Within PET-MAD, on structures that it relaxed and DFT didn't, the (130) surface of V3AsN (space group Cmcm) (remark: on (130), next to V) is found to have a dissociative adsorption barrier of gas-phase NH3 (MLIP, on MLIP-relaxed structures) of 0.09 eV, an activation energy for NH3* dissociation (ML potential energies and geometries) of 1.15 eV, an ETS for NH3 dissociation (relaxed and evaluated with an ML potential) of 0.092 eV and a co-adsorption energy of neighbouring NH3 fragments from a machine-learning interatomic potential at its own optimised geometries of -0.59 eV.
The (100) surface of Li2NiSnO4 (space group I-4m2) was studied in PET-MAD, on structures that it relaxed and DFT didn't (remark: on (100), N next to Sn, H to Ni), where its dissociative adsorption barrier of gas-phase NH3 (MLIP, on MLIP-relaxed structures) equals 1.47 eV, its activation energy for NH3* dissociation (ML potential energies and geometries) equals 2.39 eV, its ETS for NH3 dissociation (relaxed and evaluated with an ML potential) equals 1.471 eV and its co-adsorption energy of neighbouring NH3 fragments from a machine-learning interatomic potential at its own optimised geometries equals 1.25 eV.